DFT results

Formula & System & Theory & Remark & Piezoelectric constant e33 [C/m²] & Piezoelectric constant e31 [C/m²] & Piezoelectric constant e32 [C/m²] & Piezoelectric constant e15 [C/m²] & Piezoelectric constant e24 [C/m²] \\
\hline
Hf$_{0.5}$Zr$_{0.5}$O$_{2}$:In (Pca2₁, 18.8% cation-site substitution, 4.69% of O sites vacant for charge balance) & 0 GPa, Hf$_{13}$Zr$_{13}$In$_{6}$O$_{61}$ quasirandom supercell, single configuration, single domain, 1-axis on the long axis, 3-axis on the polarization vector as defined from cubic fluorite & DFT-LDA & not checked against measurements; the polar phase is strongly distorted; a more distorted form of the stress-free polar phase is lower & -0.36 & 0.28 & -0.73 & 0.10 & 0.82 \\